Computed values

With r2SCAN+SOC, we obtain for neutral W on the Mo site (WMo) in WMo2TaN4 (P-6m2) (32-atom supercell, referenced to the pure elements) (remark: doubtful: it includes the strain energy of another functional's geometry) a defect formation enthalpy ΔHf of 0.61 eV. With rSCAN, we obtain for a neutral Nb vacancy in ferroelectric LiNbO3 (R3c) (40-atom cell) a total spin magnetic moment of the cell of 5 Bohr magnetons and a largest single-site spin moment (m_max) of 0.882 Bohr magnetons. With HSE06@PBE, we obtain for W2MoS4Se2 (Cm) a theoretical direct gap Eg,dir of 2.039 eV. Calculations on Bi4Se3 (C2/m) with HSE06 (remark: doubtful: the step to a band edge, which was taken from another method's bands, may not hold here) yield a theoretical band gap of 0.19 eV. With LAK, we obtain for SnGeSiC (Pmn2_1) (remark: doubtful: it includes the strain energy of another functional's geometry) a Ge2SiC–Sn2SiC mixing energy (Pmn21 endmembers as reference) of -32.80 meV atom⁻¹. With RPBE, we obtain for Sc3Al2GaN6 (C2/m) (remark: doubtful: it includes the strain energy of another functional's geometry) a ΔEf of -1.27 eV atom⁻¹. With MACE-MPA-0 (machine-learned potential), we obtain for a neutral Na vacancy defect (VNa) (next to 1 Bi, 7 Na and 3 Sb) in Na6SbBi (P-6m2) (24-atom supercell, referenced to the pure elements) a defect formation enthalpy ΔHf of 0.65 eV. With mBJ, we obtain for a neutral Si vacancy defect (VSi) (site 1 of 2) in LuSi2TaO8 (I-4) (24-site supercell) a total spin magnetic moment of the cell of 4 Bohr magnetons and a largest single-site spin moment (m_max) of 0.763 Bohr magnetons. With PBE, we obtain for a neutral Sb vacancy defect (VSb) in a sheet of AsSbSTe2 (+1.6% in-plane biaxial strain, 35-atom supercell, referenced to the pure elements) a defect formation enthalpy ΔHf of 1.27 eV. With LDA, we obtain for a 2D form of SnSSe (P3m1) (thickness of 2 layers) an energy of cleavage of 0.19 J/m². With PBEsol, we obtain for an InAlPAs(010) slab (Pm) (10.2 Å thick film) a VBM depth below vacuum of 5.26 eV. Calculations on a (001) film of ThSb (about 13 Å thick, with Bi for the outermost Sb) with PBEsol yield an electronic density of states near the Fermi level (within about 0.2 eV) of 0.777 states/eV per atom. Calculations on a (100)-oriented surface of TiO2(B) (5.9 Å thick film) with PBE yield a surface energy of 0.37 J/m². Experiment gives TiO2 (rutile, P42/mnm) a mean surface energy of 2.2 J/m² (calorimetry). With LDA, we obtain for CuPt-ordered In2AsSb a ΔEf of -0.13 eV atom⁻¹. With PBE, we obtain for the (001) surface of Zr2TiN3 (I4/mmm) (13.5 Å film) a theoretical band gap of 0.00 eV. With LDA, we obtain for a ZrN(10-10) slab (P6_3/mmc) (5.5 Å thick film) an electronic density of states near the Fermi level (within about 0.2 eV) of 0.425 states/eV per atom.